Q: What does DFT (PBEsol) give for monoclinic SnSiO$_4$ in P2?
A: The min. Si–1NN distance is 1.625 Å and the maximum distance from Si to its first-shell neighbors is 1.651 Å.